{"compound": "C12H32Br2CoO10", "space_group": "P-1", "method": "r2SCAN+rVV10 shifted to the HSE06 gap", "direct-transition absorption onset at α = 1 × 10⁴ cm⁻¹ [eV]": 6.47, "calculated onset–gap separation (E_onset − E_gap) [eV]": 1.60, "direct-transition absorption onset at α = 10 × 10⁴ cm⁻¹ [eV]": 8.10, "optical absorption coefficient for vertical transitions at a wavelength of 589 nm [per μm]": 0.00, "ideal solar cell efficiency for a 0.5 μm thick absorber with direct absorption only [%]": 0.0}
{"compound": "BaMgZnSn2", "space_group": "I-4m2", "method": "r²SCAN", "intraband plasma frequency [eV]": 2.23, "v_F,rms [×10⁵ m/s]": 5.47, "ρ_0 × λ [×10⁻¹⁶ Ω m²]": 57.3, "smallest principal plasma frequency [eV]": 1.94, "largest principal plasma frequency [eV]": 2.37, "product of resistivity and electron mean free path along the most favourable axis [×10⁻¹⁶ Ω m²]": 53.3}
{"compound": "FeIr5", "space_group": "P-62m", "method": "r²SCAN", "modulus of elasticity in shear [GPa]": 146, "elastic modulus (E) [GPa]": 380, "Poisson's ratio (μ)": 0.31, "crystal density [g cm⁻³]": 20.2, "bulk modulus (K) [GPa]": 326, "universal anisotropy index A^U": 0.17}
{"compound": "Sc3CuN", "space_group": "Pm-3m", "method": "r²SCAN", "E_form [eV atom⁻¹]": -0.92}